First-principles data

* MnFe₈Pt₂Pd (Pm, monoclinic): DFT (r2SCAN) (remark: not the ground state) DOS near EF (about ±0.4 eV) 0.757 states/eV per atom, spin polarization near EF -60.50 %, maximum spin magnetic moment on a single atom 3.570 Bohr magnetons